When La<sub>2</sub>NiIn<sub>10</sub> (No. 139) is calculated with r2SCAN meta-GGA, the reflectance at 450 nm is 65 %, the reflectance at 550 nm is 59 %, the reflectance at 633 nm is 63 % and the reflectance at 650 nm is 64 %.